Calculated properties

We ran HSE06-D3(BJ)//r2SCAN+rVV10 on the reaction SiHCl(g) → SiHCl* (addition to dangling bonds; the Si atom bridges the two sites) at two neighbouring rebonded atoms at a step's foot (bare Si and bare Si) on Si(001)-(2×1):H surface with SB steps of the rebonded type, bare only at the reaction site (4.73 nm² surface cell) (remark: not checked against measurements; its electronic state is in doubt; one of the step's bonds has already formed) and found that its pre-reaction adsorption energy, negative when bound is -2.32 eV. When the etch step (*O)3Si(CH3) + HCl(g) → (*O)2SiCl(CH3) + *OH (HCl breaking the Si-O back bond) on amorphous SiO2 with 4.1 Si-CH3 per nm² (at the Si that starts bonded to O at 1.61, O at 1.64, O at 1.66 and C at 1.84 Å, whose 1.66 Å bond breaks, 1.45 nm² cell) is calculated with r2SCAN+rVV10 (remark: not checked against measurements; one patch of a glass that a learned potential made; one site of one small amorphous model), the initial-state adsorption energy E_ad (negative for binding) is -0.37 eV and the ΔE_r for the best of the sites examined (separated reactants to product) is -1.16 eV. When the ligand transfer F* + AlH(CH3)2 → H* + AlF(CH3)2, which hands H to a top Al atom (originally bonded to 2 O and 2 F) on a-Al₂O₃ with an areal fluorine density of 7.2×10¹⁴ cm⁻² (1.11 nm² surface cell) is calculated with RPBE//r2SCAN+rVV10 (remark: not checked against measurements; one patch of a glass that a learned potential made; the surface is metastable, as it has a lower form), the binding energy of the reactant on the surface before reaction (negative if bound) is -0.68 eV and the reaction energy from the separated reactants to the separated products is -0.20 eV. When the ligand transfer F* + AlCl(CH3)2 → Cl* + AlF(CH3)2, which hands Cl to a top Al atom (originally bonded to 5 F) on amorphous AlF₃ (a-AlF₃) (1.39 nm² surface cell) is calculated with RPBE//r2SCAN+rVV10 (remark: not checked against measurements; one site of one small amorphous model), the binding energy of the reactant on the surface before reaction (negative if bound) is -1.01 eV, the reaction energy from the separated reactants to the separated products is 0.12 eV, the energy of the adsorbed product state with respect to the separated reactants is -0.26 eV and the desorption energy of the product molecule is 0.38 eV. We ran RPBE//r2SCAN+rVV10 on the reaction Al(CH3)3(g) + H* → Al(CH3)2* + CH4(g) (exchange with a surface group; the two bonds swap partners) at a surface Si atom on H-covered 4H-SiC(0001) (0.98 nm² surface cell) (remark: not checked against measurements) and found that its pre-reaction adsorption energy, negative when bound is 0.21 eV, its reaction energy from separated reactants to separated products is 0.09 eV, its pre-desorption reaction energy, from separated reactants to adsorbed products is 0.21 eV and its desorption energy E_des (gaseous product) is -0.12 eV. We ran HSE06-D3(BJ)//r2SCAN+rVV10 on the reaction N-GaMe2* + H → N-GaMe(CH2)* + H2 (hydrogen abstraction by a radical; following N-H* + GaMe3 → N-GaMe2* + CH4; the grafted Ga is bonded to one N and one NH2 of the surface) on GaN(101̄0) fully covered by NH₂ on the top Ga sites and H on the top N sites, one per site (0.99 nm² surface cell) (remark: not checked against measurements) and found that its pre-reaction adsorption energy, negative when bound is -0.04 eV, its reaction energy from separated reactants to separated products is -0.06 eV, its overall reaction energy at the best site found, separated reactants to separated products is -0.13 eV, its pre-desorption reaction energy, from separated reactants to adsorbed products is -0.13 eV and its desorption energy E_des (gaseous product) is 0.07 eV. We ran r2SCAN+rVV10 on the etch step (*Ge)2(*GeCl)SiCl + HCl(g) → (*Ge)2SiCl2 + *GeHCl (HCl breaking the Si-Ge dimer bond) on (2×1)-reconstructed Si₀.₅Ge₀.₅(100) surface with each dimer atom terminated by one chlorine atom (fourfold-coordinated Si, initially 2.04 Å from Cl and 2.38/2.39/2.46 Å from its Ge neighbors, 2.46 Å bond dissociates, 1.22 nm² simulation cell) (remark: not checked against measurements; one random arrangement of the alloy) and found that its initial-state adsorption energy E_ad (negative for binding) is -0.17 eV and its energy of the product state with respect to the non-interacting reactants is -0.13 eV. When the reaction O-H* + MoO2Cl2 → O-MoO2Cl* + HCl (first ligand exchange) on amorphous InGaZnO₄ with 6.9 OH groups per square nanometer (1.16 nm² surface cell) is calculated with rev-vdW-DF2//r2SCAN+rVV10 (remark: not checked against measurements; one patch of a glass that a learned potential made), the pre-reaction adsorption energy, negative when bound is -1.46 eV, the reaction energy from separated reactants to separated products is -0.73 eV, the pre-desorption reaction energy, from separated reactants to adsorbed products is -1.05 eV and the desorption energy E_des (gaseous product) is 0.31 eV. When the ligand transfer O* + BBr3 → O-BBr2* + Br*, which hands Br to a top Mo atom (originally bonded to 6 O) on bare (010) surface of α-MoO₃ (1.29 nm² surface cell) is calculated with HSE06-D3(BJ)//r2SCAN+rVV10 (remark: not checked against measurements; its electronic state is in doubt; the slab may be too thin), the binding energy of the reactant on the surface before reaction (negative if bound) is -0.36 eV. We ran HSE06-D3(BJ)//r2SCAN+rVV10 on the reaction OH* + aniline → NHPh* + H2O (surface group's replacement) on anatase TiO₂(001) with a terminal hydroxyl coverage of 4.7 OH/nm² (1.28 nm² surface cell) (remark: not checked against measurements) and found that its pre-reaction adsorption energy, negative when bound is -1.19 eV, its reaction energy from separated reactants to separated products is 0.28 eV, its pre-desorption reaction energy, from separated reactants to adsorbed products is 0.03 eV and its desorption energy E_des (gaseous product) is 0.26 eV. We ran rev-vdW-DF2//r2SCAN+rVV10 on the ligand transfer F* + SiCl2(CH3)2 → Cl* + SiFCl(CH3)2, which hands Cl to a top Hf atom (originally bonded to 5 F and 3 O) on fluorinated monoclinic HfO2(-111), with 18.3 F per nm² (1.31 nm² cell) (remark: not checked against measurements; the starting site has a lower form; the surface is metastable, as it has a lower form) and found that its binding energy of the reactant on the surface before reaction (negative if bound) is -0.44 eV and its energy of the adsorbed product state with respect to the separated reactants is 0.84 eV. We ran RPBE//r2SCAN+rVV10 on the ligand transfer O* + SO2Cl2 → O-SO2Cl* + Cl*, which hands Cl to a top Sn atom (originally bonded to 5 O) on SnO₂ (rutile, P4₂/mnm, clean (110) surface) (1.29 nm² surface cell) (remark: not checked against measurements; sensitive to the slab's thickness) and found that its binding energy of the reactant on the surface before reaction (negative if bound) is 0.10 eV, its reaction energy ΔE_r from the isolated reactants to the product is -0.93 eV and its E_rxn at the lowest-energy site found, separated reactants → product is -1.23 eV.